{"formula": "ZrO2:Y,H (P21/c monoclinic) with 3.12% cation-site Y and 1.56% anion-site H", "case": "fully relaxed, single Zr31YO63H SQS", "xc": "r2SCAN+rVV10", "monoclinic angle [degrees]": 99.2, "volume per cation site [Å³]": 35.22}
{"formula": "Hf0.5Zr0.5O2:Al,Cl (P21/c monoclinic) with 6.25% cation-site Al and 3.12% anion-site Cl", "case": "fully relaxed, single Hf15Zr15Al2O62Cl2 SQS", "xc": "r2SCAN+rVV10", "monoclinic angle [degrees]": 98.9, "volume per cation site [Å³]": 35.07}